DFT results

An O-site vacancy next to a Zr-on-Hf substitution in monoclinic HfO2 in P21/c (on the O site with 3 Hf neighbours at a mean 2.08 Å, net spin 0 μB at charge +2 and 1 μB at charge +1) was studied in HISS (remark: from an extrapolated curve; such barriers missed their lab check, and real ones can be far lower), where its classical capture barrier from the configuration-coordinate curves (electron capture at charge +2) equals 0.29 eV.
Within rev-vdW-DF2//r²SCAN+rVV10, the reaction MoCl5 → MoCl5* (between the inhibitors) at a full inhibitor layer of butanal (bound by butanal → C4H7O* + ½ H2; 5.9 per nm²) on clean (110) facet of Mo (1.54 nm² cell) (remark: not checked against measurements; the inhibitors move aside, over an unknown barrier) is found to have a reaction energy (from the separated reactants to the adsorbed products) of -1.34 eV.
The reaction Mo(PhEt)2 → Mo(PhEt)* + PhEt (Mo(PhEt)2 = bis(ethylbenzene)molybdenum) on non-crystalline Si3N4 with 4.3 surface NH2 and 4.3 surface NH per square nanometer (1.16 nm² cell, gas at 10 Pa) was studied in transition-state theory on r²SCAN+rVV10 (remark: this method missed its lab check on sticking probabilities; a lower path may exist; a structure isn't fully relaxed; an upper limit; crowded by its periodic images; from a constrained structure, not a true saddle; its edge-sharing tetrahedra may be unusually reactive; one patch of a glass that a learned potential made; the slab has a lower form; with estimated vibrations), where its log10 of the net rate per site in s⁻¹, ignoring competing reactions (150 °C) equals -14.0, its log10 of the net rate per site in s⁻¹, ignoring competing reactions (250 °C) equals -11.9, its log10 of the net rate per site in s⁻¹, ignoring competing reactions (350 °C) equals -10.5 and its log10 of the net rate per site in s⁻¹, ignoring competing reactions (450 °C) equals -9.4.
Within DFT-HSE06, a vacancy of O next to a vacancy of Zr in HfZrO4 in Pc (an ordered alloy, in its lowest form at each charge) (remark: the supercell may bias an open shell's anisotropy; not checked against measurements) is found to have a lowest principal value of the elastic dipole (positive if it expands the crystal) (charge -3, Fermi level at the valence band top) of 0.7 eV, a middle principal value of the elastic dipole (positive if it expands the crystal) (charge -3, Fermi level at the valence band top) of 12.7 eV and a highest principal value of the elastic dipole (positive if it expands the crystal) (charge -3, Fermi level at the valence band top) of 15.1 eV.